First-principles data

[HSE06 hybrid DFT] SiO2 (P-1): calculated widest DOS gap near the Fermi level E_F = 7.785 eV, calculated ε(lowest unoccupied) − ε(highest occupied) = 7.785 eV [expt.: SiO2 (phase not stated): band gap 9.0 eV (indirect)]
[MS-B86bl] TiSi₃O₈ (Pmmm), neutral V_Si center (site 1 of 3), periodic cell with 36 atoms (remark: doubtful: the moment doesn't fit the electron count, so bands are partly filled on this k-mesh): calculated widest DOS gap near the Fermi level E_F = 2.070 eV, calculated ε(lowest unoccupied) − ε(highest occupied) = 0.000 eV
[DFT-LDA] K₂YSbS₄ (P2/m), neutral Y_K center (site 1 of 2), periodic cell with 32 atoms (remark: doubtful: the moment doesn't fit the electron count, so bands are partly filled on this k-mesh): calculated widest DOS gap near the Fermi level E_F = 1.343 eV, calculated ε(lowest unoccupied) − ε(highest occupied) = 0.000 eV
[HSE06+D3(BJ)] CuH₆N₂Br (C2/c), Zn_Cu center, 1-in-4 replacement: calculated widest DOS gap near the Fermi level E_F = 2.690 eV, calculated ε(lowest unoccupied) − ε(highest occupied) = 0.000 eV
[HSE06 hybrid DFT] ordered InP₀.₅As₀.₂₅Sb₀.₂₅ (P4̄m2), neutral As_P center, periodic cell with 32 atoms: calculated widest DOS gap near the Fermi level E_F = 0.493 eV, calculated ε(lowest unoccupied) − ε(highest occupied) = 0.493 eV
[HSE06 hybrid DFT] Ga3AlN3P (Pm): calculated widest DOS gap near the Fermi level E_F = 0.786 eV, calculated ε(lowest unoccupied) − ε(highest occupied) = 0.786 eV
[r2SCAN+rVV10] magnesium nickel oxide Mg₂NiO₄ (Imma), Co_Ni center, 1-in-8 replacement: calculated widest DOS gap near the Fermi level E_F = 0.448 eV, calculated ε(lowest unoccupied) − ε(highest occupied) = 0.448 eV
[optB88-vdW] NbMo2ReTe8 (Pmm2), As substituting for Te (site 4 of 4), 1 in 32: calculated widest DOS gap near the Fermi level E_F = 0.311 eV, calculated ε(lowest unoccupied) − ε(highest occupied) = 0.000 eV
[HSE06 hybrid DFT] zinc indium sulfide ZnIn₂S₄, freestanding sheet (remark: doubtful): calculated widest DOS gap near the Fermi level E_F = 0.317 eV
[B3LYP] InGa₂P₂Sb (Cm): calculated widest DOS gap near the Fermi level E_F = 1.544 eV, calculated ε(lowest unoccupied) − ε(highest occupied) = 1.544 eV
[HSE06 hybrid DFT] Li2MnBr5 (Cm), Ge substituting for Mn, 1 in 4 (remark: doubtful: the moment doesn't fit the electron count, so bands are partly filled on this k-mesh): calculated widest DOS gap near the Fermi level E_F = 1.615 eV, calculated ε(lowest unoccupied) − ε(highest occupied) = 0.000 eV, net magnetic moment of the simulation cell (spin only) = 4 μB, largest on-site spin moment = 4.350 μB
[B3LYP] MgCd₅S₂Se₄ (R3), neutral V_S center (next to 4 Cd), periodic cell with 24 atoms: calculated widest DOS gap near the Fermi level E_F = 2.405 eV, calculated ε(lowest unoccupied) − ε(highest occupied) = 2.405 eV
[r2SCAN+D3(BJ)-ATM] YTiNO₂ (I2₁2₁2₁), S_N center, 1-in-8 replacement: calculated widest DOS gap near the Fermi level E_F = 1.876 eV, calculated ε(lowest unoccupied) − ε(highest occupied) = 0.000 eV
[r2SCAN0] lithium aluminum molybdenum oxide LiAlMo₂O₈ (P1̄), W_Mo center (site 1 of 2), 1-in-8 replacement (remark: doubtful: the cell isn't fully relaxed): calculated widest DOS gap near the Fermi level E_F = 6.410 eV, calculated ε(lowest unoccupied) − ε(highest occupied) = 6.410 eV
[HSE06+D3(BJ)] tungsten tin sulfide WSnS₄ (P3̄m1), Cl_S center (site 3 of 4), 1-in-24 replacement: calculated widest DOS gap near the Fermi level E_F = 0.387 eV, calculated ε(lowest unoccupied) − ε(highest occupied) = 0.000 eV
[HSE06+D3(BJ)] SiSe₂ (P2₁/c): calculated widest DOS gap near the Fermi level E_F = 3.188 eV, calculated ε(lowest unoccupied) − ε(highest occupied) = 3.188 eV [expt.: SiSe2 (phase not stated): band gap 2.4 eV]